Computed values

Within rev-vdW-DF2, Ir(C2H4)2Cp adsorbed on Ir(111) precovered with 5.0 O per nm² (1.61 nm² of surface per periodic cell) is found to have a smallest bond length between C of the adsorbate and Ir of the surface of 2.28 Å, a longest Ir–C bond in the adsorbed species of 2.37 Å and a max. C-C bond length (adsorbate) of 1.48 Å.